Simulation summary

* the reaction N2H4* → 2 NH2* on Ru(0001) precovered with 1.9 (EtCp) per nm², 1.59 nm² cell: RPBE//rev-vdW-DF2 (remark: the reactant is unbound in this method, so this means little) activation barrier from the adsorbed reactant 0.30 eV